Computed values

Task: estimate the r2SCAN result for CsAg2F7 (Pbcn).
Answer: atomic volume 19 Å³/atom

Task: estimate the r2SCAN+rVV10 result for the lead vanadium oxide PbVO3 (P4mm, #99).
Answer: bulk elastic modulus 73 GPa

Task: estimate the r2SCAN result for SrCaPb (Pnma).
Answer: calculated E_g 0.6 eV

Task: estimate the PBE result for the La-Mg-Pd-Al compound La2Mg2Pd9Al6 (R-3m, #166).
Answer: calculated E_g 0.0 eV

Q: What does r2SCAN+D4 give for aluminium chloride (C2/m, #12)?
A: The calculated density is 2.47 g cm⁻³ and the formation energy ΔE_cp relative to the most competing phases is -326 meV per atom.
In the lab, it shows a density of 2.44 g/cm³ (288 to 298 K).

Task: estimate the r2SCAN result for the silver barium fluoride Ag2BaF4 (P4/mmm, #123).
Answer: calculated density 5.28 g cm⁻³, formation energy ΔE_cp relative to the most competing phases 70 meV per atom and E_coh 3.99 eV per atom

Task: estimate the r2SCAN result for the zirconium nickel beryllium silicide ZrNi8BeSi4 (I4/mcm, #140).
Answer: calculated density 7.07 g cm⁻³, E_coh 5.23 eV per atom and total density of states (TDOS) at E_F 0.666 per eV per atom

Task: estimate the r2SCAN result for the calcium lanthanum titanium oxide CaLaTi2O6 (R32, #155).
Answer: magnetic moment per atom 0.1 μB per atom